Calculated properties

Calculations on BaCaP2 (P-6m2, No. 187) with evGW@r2SCAN yield a calculated VBM–CBM gap of 1.35 eV. Calculations on the (100) surface of Cu8In (I4/mmm) (3.9 Å film) with HSE06 hybrid DFT (remark: doubtful) yield an E_vac − EF of 4.15 eV. With PBEsol+DMFT, we obtain for ilmenite CdTiO3 (R-3) a largest paramagnetic-state d-shell local moment at long times of 0.036 Bohr magnetons and a largest equal-time local magnetic moment of any d shell of 1.167 Bohr magnetons. Calculations on the TiIrPdCu (110) surface (F-43m, No. 216) (4.3 Å thick film) with GGA-PBEsol yield a density of states within about 0.2 eV of the Fermi energy of 0.623 states/eV per atom. Calculations on the Heusler UNi2In (110) surface (4.5 Å thick film) with DFT-LDA yield a net magnetization of 0.52 μ_B/atom. With HSE06 hybrid DFT, we obtain for HfIr2Zn (Fm-3m, No. 225) a density of states within about 0.2 eV of the Fermi energy of 0.062 states/eV per atom. Calculations on the HfTiCu (001) surface (P4/nmm, No. 129) (10.6 Å thick film) with HSEsol yield a density of states within about 0.2 eV of the Fermi energy of 0.924 states/eV per atom. With HSE06+D3(BJ), we obtain for VTeSe4 (C2/m, No. 12) a maximum atom-resolved spin moment of 1.724 Bohr magnetons.